Simulation summary

1. PdCuAl2 (P4/mmm): HSE (remark: without LO-TO splitting) highest phonon wavenumber at q = 0 (without LO–TO splitting) 303 cm^-1
2. CaZrIr2 (P4/mmm), -3% biaxial strain in the (001) plane: HSE (remark: without LO-TO splitting) highest phonon wavenumber at q = 0 (without LO–TO splitting) 266 cm^-1